| Formula | Symmetry | Case | Functional | Remark | Result |
|---|---|---|---|---|---|
| AcAlO3 | Pm-3m | carriers: holes | HSE06 with spin-orbit coupling where it matters, at 300 K | - | density-of-states mass of the holes in HSE06 2.41 mₑ |
| CoGaMn | P-3m1 | no spin | r²SCAN | - | calculated band gap 0.00 eV |
| CaV3O8 | C2/m | - | r2SCAN+U | - | density 3.34 g/cm³; energy above competing phases 18 meV/atom |
| CdSb2Zn | P212121 | - | r2SCAN+rVV10 | - | bulk modulus 52 GPa |
| AgCdGaTe3 | C2221 | bands: hse06, direction: fastest, kelvin: 300, field: 20, length: 50 | ensemble Monte Carlo (on r2SCAN's valleys corrected by HSE06) | - | maximum drift velocity of electrons 1.44 10⁷ cm/s; field at which electrons reach 90% of their maximum velocity 6.4 kV/cm; field at the electrons' peak velocity 8.4 kV/cm; fall of the electrons' velocity between the field of its maximum and twice that field 35 %; drift velocity of electrons at 20 kV/cm 0.802 10⁷ cm/s; mean energy of electrons at 20 kV/cm 0.487 eV |
| NaO12Ru2V3 | P-1 | - | r2SCAN+U | - | net moment 0.00 μB/atom |
| CaTa2O6 | Pbcn | (010) surface | r²SCAN | - | surface energy 1.08 J/m2 |
| Ba2GaPt | R3m | - | rev-vdW-DF2 | - | net moment 0.00 μB/atom |
| AlMnO5Sn | Pnnm | - | PBEsol+DMFT at 600 K with no U on the anions | - | photon energy at which an insulator's absorption reaches 5 per μm by DMFT 3.5 eV; absorption coefficient at 633 nm by DMFT 0.8 per μm; reflectance at 633 nm by DMFT 12 %; gap of the paramagnet in DMFT's optics 1.8 eV; solar absorptance of an insulator's 200 nm film by DMFT 14 % |
| Al3Zr5 | I4/mcm | - | r2SCAN, for the best-conducting or the mean polarisation | above a zero of ε1 at 2.06 eV that is too damped to count | energy of the lowest plasmon for the best-conducting or the mean polarisation 16.11 eV |
| Ag2MgMnO4 | P2/m | - | r²SCAN | - | bulk modulus 145 GPa |
| InO5V2 | C2/c | - | r²SCAN | - | net moment 0.38 μB/atom |
| Cu3Fe2MgO8 | C2/m | - | r2SCAN+U | - | net moment 0.00 μB/atom |
| PdY4Zn | F-43m | - | G0W0@r2SCAN | - | lifetime of electrons at 2 eV by G0W0 3.55 fs; inelastic mean free path of electrons at 2 eV by G0W0 0.4 nm; inelastic mean free path of electrons at 5 eV by G0W0 0.1 nm; lifetime of holes at 2 eV by G0W0 2.0 fs; inelastic mean free path of holes at 2 eV by G0W0 0.5 nm |
| AlInSb2 | P-4m2 | - | r2SCAN+rVV10 with the gap of HSE06, with independent particles | - | highest principal long-wave refractive index 3.39; energy of the single oscillator that stands for its dispersion 3.4 eV |
| CaCu2S2 | P-3m1 | - | Boltzmann equation in r2SCAN | - | mean width of the phonons, as a share of their frequency, at 300 K by the Boltzmann equation in r2SCAN 9.15 % |